Computed values

| formula | system | theory | remark | result |
|---|---|---|---|---|
| amorphous HfO2 film surface with an areal OH density of 6.7/nm² | HfCl4 adsorbed on a full inhibitor layer of ethanethiol (bound by EtSH + OH* → C2H5S* + H2O; 3.3 per nm²), less one molecule per cell,, 1.19 nm² of surface per supercell | optB88-vdW//r²SCAN+rVV10 | not checked against measurements; includes a rearrangement of the surface; one patch of a glass that a learned potential made | molecular ΔE_ads (negative for binding) -1.97 eV |
| neutral H atom interacting with a neutral Y atom in vacuum | lowest of the calculated electronic states | scalar-relativistic r²SCAN | - | splitting between the two lowest-energy electron configurations found (R = 1.2 Å) 0.58 eV; splitting between the two lowest-energy electron configurations found (R = 1.3 Å) 0.48 eV; splitting between the two lowest-energy electron configurations found (R = 1.4 Å) 0.40 eV; splitting between the two lowest-energy electron configurations found (R = 1.5 Å) 0.32 eV |
| Si(100)(2×1) with two F atoms per dimer (one on each Si) | etch step (*Si)SiF3 + H2O(g) → *SiH + SiF3(OH)(g) (H2O breaking the last Si-Si back bond; once the site has reacted with 2 F2), simulation box with 1.18 nm² in-plane area | r²SCAN+rVV10 | may include the relief of strain in an etched pit | new Si-H bond length in the product 1.48 Å |
| chlorine substituting for oxygen in amorphous indium gallium zinc oxide (In:Ga:Zn = 2:1:1) | O site, d(O–Zn) = 1.99, 2.02 Å and d(O–In) = 2.15, 2.17 Å in the defect-free cell, EF = E_CBM, chemical potentials from ½Cl2 and ½O2 | HSE06 | a learned potential made the glass; not checked against measurements; one site in one model; includes a lasting rearrangement of the glass | formation energy in charge state -1 2.62 eV |